ErCo(CN)6·4H2O (Cmcm); r2SCAN+rVV10; m*_DOS (electrons): 11 m0; effective DOS Nc (T = 300 K): 8.8e+20 per cm³; splitting between the lowest and second-lowest conduction bands: 0.00 eV; mh*: 4.2 m0; hole density-of-states effective mass: 6.7 m0; effective density of states for holes at room temperature: 4.3e+20 per cm³
Ba₂SrU₃N₈ (R3m); r2SCAN; m*_DOS (electrons): 16 m0; effective DOS Nc (T = 300 K): 1.7e+21 per cm³; splitting between the lowest and second-lowest conduction bands: 0.01 eV; mh*: 1.9 m0; hole density-of-states effective mass: 5.8 m0; effective density of states for holes at room temperature: 3.5e+20 per cm³
AcZn₂VN₄ (I-42m); r2SCAN; m*_DOS (electrons): 1.1 m0; effective DOS Nc (T = 300 K): 2.9e+19 per cm³; splitting between the lowest and second-lowest conduction bands: 0.74 eV; mh*: 0.75 m0; hole density-of-states effective mass: 1.4 m0; effective density of states for holes at room temperature: 4e+19 per cm³
Mg₃Al₁₄O₂₄ (Cm); r2SCAN; m*_DOS (electrons): 0.40 m0; effective DOS Nc (T = 300 K): 6.4e+18 per cm³; splitting between the lowest and second-lowest conduction bands: 2.16 eV; mh*: 13 m0; hole density-of-states effective mass: 11 m0; effective density of states for holes at room temperature: 8.7e+20 per cm³
LiTlHgF₄ (P2₁/m); r2SCAN+rVV10; m*_DOS (electrons): 0.78 m0; effective DOS Nc (T = 300 K): 1.7e+19 per cm³; splitting between the lowest and second-lowest conduction bands: 1.92 eV; mh*: 3.0 m0; hole density-of-states effective mass: 11 m0; effective density of states for holes at room temperature: 9.6e+20 per cm³
LiMnPaO₅ (C2/c); r2SCAN+U; m*_DOS (electrons): 3.4 m0; effective DOS Nc (T = 300 K): 1.6e+20 per cm³; spacing of the two lowest conduction bands in the spin channel of the CBM: 0.39 eV; separation between Ec↑ and Ec↓: 0.59 eV; mh*: 2.7 m0; hole density-of-states effective mass: 1.9 m0
Ba8Bi4O17 (P1); r2SCAN; m*_DOS (electrons): 1.2 m0; effective DOS Nc (T = 300 K): 3.5e+19 per cm³; splitting between the lowest and second-lowest conduction bands: 0.57 eV; mh*: 0.87 m0; hole density-of-states effective mass: 1.3 m0; effective density of states for holes at room temperature: 3.8e+19 per cm³
Ba₂CaSnTe₄ (P2/m); r2SCAN+rVV10; m*_DOS (electrons): 0.81 m0; effective DOS Nc (T = 300 K): 1.8e+19 per cm³; splitting between the lowest and second-lowest conduction bands: 0.01 eV; mh*: 0.95 m0; hole density-of-states effective mass: 1.2 m0; effective density of states for holes at room temperature: 3.2e+19 per cm³
BaTi₆O₁₃ (P-1); r2SCAN; m*_DOS (electrons): 9.4 m0; effective DOS Nc (T = 300 K): 7.2e+20 per cm³; splitting between the lowest and second-lowest conduction bands: 0.00 eV; mh*: 4.1 m0; hole density-of-states effective mass: 3.8 m0; effective density of states for holes at room temperature: 1.9e+20 per cm³
Ga₂ZrBr₄Cl₂ (C2/m); r2SCAN+rVV10; m*_DOS (electrons): 1.7 m0; effective DOS Nc (T = 300 K): 5.5e+19 per cm³; splitting between the lowest and second-lowest conduction bands: 0.23 eV; mh*: 1.4 m0; hole density-of-states effective mass: 2.6 m0; effective density of states for holes at room temperature: 1e+20 per cm³
Nd3DyS6 (R-3); r2SCAN+rVV10; m*_DOS (electrons): 4.8 m0; effective DOS Nc (T = 300 K): 2.6e+20 per cm³; splitting between the lowest and second-lowest conduction bands: 0.00 eV; mh*: 1.5 m0; hole density-of-states effective mass: 2.4 m0; effective density of states for holes at room temperature: 9.6e+19 per cm³
Rb₂S₅ (P2₁2₁2₁); r2SCAN+rVV10; m*_DOS (electrons): 2.8 m0; effective DOS Nc (T = 300 K): 1.1e+20 per cm³; splitting between the lowest and second-lowest conduction bands: 0.00 eV; mh*: 6.1 m0; hole density-of-states effective mass: 7.0 m0; effective density of states for holes at room temperature: 4.7e+20 per cm³
AlTeS₃ (P2₁/c); r2SCAN+rVV10; m*_DOS (electrons): 2.2 m0; effective DOS Nc (T = 300 K): 8.4e+19 per cm³; splitting between the lowest and second-lowest conduction bands: 0.00 eV; mh*: 0.28 m0; hole density-of-states effective mass: 2.6 m0; effective density of states for holes at room temperature: 1.1e+20 per cm³
CrP3O9 (P-6c2); r2SCAN+U; m*_DOS (electrons): 20 m0; effective DOS Nc (T = 300 K): 2.3e+21 per cm³; spacing of the two lowest conduction bands in the spin channel of the CBM: 0.00 eV; mh*: 16 m0; hole density-of-states effective mass: 20 m0; effective density of states for holes at room temperature: 2.3e+21 per cm³
CsNbMoO₆ (P3); r2SCAN; m*_DOS (electrons): 14 m0; effective DOS Nc (T = 300 K): 1.3e+21 per cm³; splitting between the lowest and second-lowest conduction bands: 0.12 eV; mh*: 4.1 m0; hole density-of-states effective mass: 3.8 m0; effective density of states for holes at room temperature: 1.8e+20 per cm³
Pb₂IrF₈ (C2/m); r2SCAN; m*_DOS (electrons): 8.6 m0; effective DOS Nc (T = 300 K): 6.4e+20 per cm³; spacing of the two lowest conduction bands in the spin channel of the CBM: 1.87 eV; separation between Ec↑ and Ec↓: 1.67 eV; mh*: 13 m0; hole density-of-states effective mass: 7.5 m0